First-principles data

V_N near the Si3N4/Al0.25Ga0.75N interface on the polar faces of Al0.25Ga0.75N, 3.7 Å inside the a-Si3N4 layer, measured from interface 2 with the N-face (000-1) of Al0.25Ga0.75N, site bonded to 3 Si atoms, with the Fermi level at the Al0.25Ga0.75N VBM and the N2 molecule as the chemical-potential reference by DFT-r2SCAN (remark: one site in one model; not checked against measurements) -> formation energy (charge +2) 0.76 eV, formation energy (charge +1) 0.74 eV
interstitially incorporated N2 molecule in amorphous-phase InGaZnO4, at a void-edge site hosting molecular N2 at q = 0, neither N coordinated to a metal, E_F = E_C, N2 gas reference by DFT-r2SCAN (remark: a learned potential made the glass; not checked against measurements; without dispersion; one site in one model) -> formation energy (charge 0) 0.58 eV